First-principles data

According to LDA on r²SCAN+rVV10 geometries, a proton bonded to a lattice O at the 180° DW on (110) in tetragonal PbTiO3 (a, b lattice-matched to SrTiO3, defect charge +1 e, position (0.5, 0.5, 0) in fractions of the non-polar parent unit cell, 1 defect/91 Å² of domain wall) (remark: not checked against measurements; uncorrected for its images' field, which can attract the wall; may not be converged with the cell's length) has an energy barrier for the DW to step through the point defect, easy direction of motion of 0.065 eV, a domain-wall step barrier through the defect, harder direction of 0.069 eV, a highest overall energy barrier for domain-wall motion past the defect in the easier direction of 0.544 eV and a highest overall energy barrier for domain-wall motion past the defect in the harder direction of 0.544 eV.
According to LDA on r²SCAN+rVV10 geometries, Ce-doped 180° (010) domain wall (Ce on the Zr site) in the polar orthorhombic Pca2_1 phase of ZrO2 (sign-flipped tetragonal distortion, zero polar-layer shift, Pbca-like at the wall, q = 0, defect at x = 0, y = 0, z = 0 of the nonpolar parent cell, areal density 1/(54 Å²) on the wall, wall migration with oxygen passing through the plane of cations) (remark: not checked against measurements) has an energy barrier for the DW to step through the point defect, easy direction of motion of 0.741 eV, a domain-wall step barrier through the defect, harder direction of 0.784 eV, a highest overall energy barrier for domain-wall motion past the defect in the easier direction of 0.773 eV, a highest overall energy barrier for domain-wall motion past the defect in the harder direction of 0.784 eV and a barrier to domain-wall motion in the defect-free reference, same wall area of 0.690 eV.
At the r²SCAN on r²SCAN+rVV10 geometries level, Y-doped 180° (010) domain wall (Y on the Hf site) in the polar orthorhombic Pca2_1 phase of HfO2 (same tetragonal pattern either side, aligned polar layers, biaxial strain of +1% across the polar axis, charge state -1, defect position (0, 0, 0) relative to the non-polar parent cell, one defect per 53 Å² of wall, wall stepping with oxygen held in its cation tetrahedron) (remark: not checked against measurements; uncorrected for its images' field, which can attract the wall) shows an energy barrier for the DW to step through the point defect, easy direction of motion of 0.195 eV, a domain-wall step barrier through the defect, harder direction of 0.224 eV, a highest overall energy barrier for domain-wall motion past the defect in the easier direction of 0.399 eV and a highest overall energy barrier for domain-wall motion past the defect in the harder direction of 0.414 eV.
At the LDA on r²SCAN+rVV10 geometries level, a vacancy of O at the 180° domain wall on (010) in polar orthorhombic (Pca21) HfO2 (with the tetragonal pattern kept and the polar layers in register, charge +1, defect at (0.25, 0.25, 0.25) of the non-polar parent's cell, 4-fold O site, one defect per 53 Å² of wall, wall moving with oxygen staying in its cation tetrahedron) (remark: not checked against measurements; uncorrected for its images' field, which can attract the wall; may be far too low, as this method favours a form midway through the step) shows an energy barrier for the DW to step through the point defect, easy direction of motion of 0.039 eV and a domain-wall step barrier through the defect, harder direction of 0.418 eV.
At the r²SCAN+rVV10 level, Ge substituting for Ga at the 180° domain wall on (21-30) in wurtzite GaN (IDB* wall with one kink per 2.5 unit cells, moving by kink propagation, q = +1, wall area per defect 87 Å²) (remark: not checked against measurements; uncorrected for its images' field, which can attract the wall) shows an energy barrier for the DW to step through the point defect, easy direction of motion of 1.340 eV, a domain-wall step barrier through the defect, harder direction of 1.341 eV, a highest overall energy barrier for domain-wall motion past the defect in the easier direction of 1.341 eV and a highest overall energy barrier for domain-wall motion past the defect in the harder direction of 1.406 eV.